Calculated properties

Crystal, Case, Theory, Remark, Substitution energy [eV]
bismuth sulphide, "Sb substitutional on S (3-fold site) in a sheet, 1 in 18", DFT (LDA), doubtful: it includes the strain energy of another functional's geometry, 1.97